DFT results

crystal  system  method  remark  result
amorphous InGaZnO4 of low density (5.53 g/cm³)  In atom (bonded to 5 O at 2.07 to 2.28 Å), defect-free, quenched sample 2  HSE06 on r2SCAN geometries  such values missed their lab check, which had only other elements; a learned potential made the glass; the sign means little, as η is near 1  quadrupole coupling C_Q of ¹¹⁵In -102 MHz
In2O3 (amorphous)  In atom (bonded to 5 O and 1 H; to 5 O without the defect; 2.26 Å from the defect) at interstitial H (charge -1; as H on metal; nearest metals In at 1.8 Å, In at 2.3 Å, In at 2.5 Å, In at 2.5 Å and In at 3.2 Å)  DFT (r2SCAN)  such values missed their lab check, which had only other elements; a learned potential made the glass; usually not the lowest form at this charge  quadrupole coupling C_Q of ¹¹⁵In 280 MHz; field-gradient asymmetry η 0.78